polar Pca2_1 Hf0.5Zr0.5O2(111) slab between the (0001) faces of two ruthenium electrodes shorted together, 6 cation planes thick, ordered alloy, hcp Ru strained to fit the film, abrupt single-domain model, polarization counted from cubic fluorite, with Sc in place of all the outermost cations and 1/2 O removed for each outermost cation at its top interface | TASK on r²SCAN+rVV10 geometries (remark: not checked against measurements; such voltages were far off in lab checks, mostly with the wrong sign) | Vbi at D = 0 (top electron barrier minus bottom): 0.25 V
polar Pca2_1 Hf0.5Zr0.5O2(001) slab between the (110) faces of two tungsten electrodes shorted together, 8 cation planes thick, ordered alloy, bcc W strained to fit the film, single domain, polarization counted from cubic fluorite, with Si in place of all the outermost cations at its top interface | LDA on r²SCAN+rVV10 geometries (remark: not checked against measurements; an interface reacted; such voltages were far off in lab checks, mostly with the wrong sign) | Vbi at D = 0 (top electron barrier minus bottom): -0.12 V
a shorted capacitor of polar (Pca21) ZrO2 (001) between Mo(110) electrodes, 8 cation planes thick, bcc Mo strained to fit the film, abrupt single-domain model, polarization counted from cubic fluorite, with 1/2 O removed and 1/2 F added for each outermost cation at its top interface | RPBE on r²SCAN+rVV10 geometries (remark: not checked against measurements; such voltages were far off in lab checks, mostly with the wrong sign) | Vbi at D = 0 (top electron barrier minus bottom): 0.06 V
shorted capacitor of wurtzite Al0.67Sc0.33N (0001) on Pt(111) and under Zr-ended ZrN(111), 8 cation planes thick, ordered alloy with zigzag chains of the rarer cation, fcc Pt and rock-salt ZrN strained to fit the film, abrupt single-domain model | r²SCAN+rVV10 (remark: not checked against measurements; such voltages were far off in lab checks, mostly with the wrong sign) | Vbi at D = 0 (top electron barrier minus bottom): -1.27 V
a shorted capacitor of polar (Pca21) Hf0.5Zr0.5O2 (001) on Ti-ended TiN(111) and under Al(111), 8 cation planes thick, ordered alloy, rock-salt TiN and fcc Al strained to fit the film, abrupt single-domain model, polarization counted from cubic fluorite | PBEsol on r²SCAN+rVV10 geometries (remark: not checked against measurements; the top electrode is strained by up to 6.9%; an electrode reconstructed; such voltages were far off in lab checks, mostly with the wrong sign) | Vbi at D = 0 (top electron barrier minus bottom): 0.74 V
a shorted capacitor of polar (Pca21) ZrO2 (001) between W(110) electrodes, 8 cation planes thick, bcc W strained to fit the film, abrupt single-domain model, polarization counted from cubic fluorite, with 1 O removed for each outermost cation at its top interface | TASK on r²SCAN+rVV10 geometries (remark: not checked against measurements; such voltages were far off in lab checks, mostly with the wrong sign) | Vbi at D = 0 (top electron barrier minus bottom): -0.92 V
Mo(110)/w-Al0.67Sc0.33N(0001)/Mo(110) capacitor in short circuit, 8 cation planes thick, ordered alloy with zigzag chains of the rarer cation, bcc Mo strained to fit the film, single domain, with 1/3 O added for each outermost cation at its top interface | PBEsol on r²SCAN+rVV10 geometries (remark: not checked against measurements; an interface reacted; such voltages were far off in lab checks, mostly with the wrong sign) | Vbi at D = 0 (top electron barrier minus bottom): 0.12 V
polar Pca2_1 Hf0.5Zr0.5O2(001) slab between the (110) faces of two molybdenum electrodes shorted together, thickness: 8 cation planes, alloy: ordered, electrodes: bcc Mo strained to the film, model: abrupt, single-domain, P reference: cubic fluorite, top interface: 1/2 added F per outermost cation | TASK on r²SCAN+rVV10 geometries (remark: not checked against measurements; such voltages were far off in lab checks, mostly with the wrong sign) | Vbi at D = 0 (top electron barrier minus bottom): 0.02 V
shorted thin-film capacitor of wurtzite-structured Al0.67Sc0.33N(0001) with Ti-terminated TiN(111) as top and bottom electrodes, 8 cation planes thick, ordered alloy with zigzag chains of the rarer cation, rock-salt TiN strained to fit the film, abrupt single-domain model, with Hf in place of all the outermost cations at its top interface | LDA on r²SCAN+rVV10 geometries (remark: not checked against measurements; the electrode is strained by up to 5.6%; such voltages were far off in lab checks, mostly with the wrong sign) | Vbi at D = 0 (top electron barrier minus bottom): -0.30 V
(001)-oriented polar orthorhombic Hf0.5Zr0.5O2 (space group Pca2_1) between short-circuited titanium-terminated TiN(111) electrodes, 8 cation planes thick, ordered alloy, rock-salt TiN strained to fit the film, abrupt single-domain model, polarization counted from cubic fluorite, with 1/2 O removed and 1/2 F added for each outermost cation at its top interface | LDA on r²SCAN+rVV10 geometries (remark: not checked against measurements; such voltages were far off in lab checks, mostly with the wrong sign) | Vbi at D = 0 (top electron barrier minus bottom): 0.18 V
Pt(111)/w-AlN(0001)/Pt(111) capacitor in short circuit, 8 cation planes thick, fcc Pt strained to fit the film, abrupt single-domain model, with 1 N added for each outermost cation at its top interface | RPBE on r²SCAN+rVV10 geometries (remark: not checked against measurements; an electrode reconstructed; such voltages were far off in lab checks, mostly with the wrong sign) | Vbi at D = 0 (top electron barrier minus bottom): -0.29 V
shorted Hf0.5Zr0.5O2-based FeCAP (Pca21 phase, (111) orientation) with Pt(111) electrodes, 6 cation planes thick, ordered alloy, fcc Pt strained to fit the film, abrupt single-domain model, polarization counted from cubic fluorite, with 1/2 H added for each outermost cation at its top interface | PBEsol on r²SCAN+rVV10 geometries (remark: not checked against measurements; an electrode reconstructed; such voltages were far off in lab checks, mostly with the wrong sign) | Vbi at D = 0 (top electron barrier minus bottom): -0.22 V
MFM capacitor of tetragonal (P4mm) PbZr0.5Ti0.5O3 (001) with its TiC(001) top and bottom electrodes shorted, 16 cation planes thick, ending in (Zr,Ti)O2 below and PbO above, ordered alloy, rock-salt TiC strained to fit the film, abrupt single-domain model | RPBE on r²SCAN+rVV10 geometries (remark: not checked against measurements; the electrode is strained by up to 7.7%; carriers spilled into the film in r2SCAN+rVV10, so barriers and fields reflect a pinned band edge, not the interface; such voltages were far off in lab checks, mostly with the wrong sign) | Vbi at D = 0 (top electron barrier minus bottom): 0.26 V
short-circuited Ru(0001)/wurtzite AlN(0001)/Ru(0001) capacitor, 8 cation planes thick, hcp Ru strained to fit the film, abrupt single-domain model, with 1/3 N added for each outermost cation at its top interface | LDA on r²SCAN+rVV10 geometries (remark: not checked against measurements; such voltages were far off in lab checks, mostly with the wrong sign) | Vbi at D = 0 (top electron barrier minus bottom): -0.36 V
shorted capacitor of wurtzite Al0.67Sc0.33N (0001) on Mo(110) and under Al(111), 8 cation planes thick, ordered alloy with zigzag chains of the rarer cation, bcc Mo and fcc Al strained to fit the film, abrupt single-domain model | PBEsol on r²SCAN+rVV10 geometries (remark: not checked against measurements; an electrode reconstructed; such voltages were far off in lab checks, mostly with the wrong sign) | Vbi at D = 0 (top electron barrier minus bottom): -0.19 V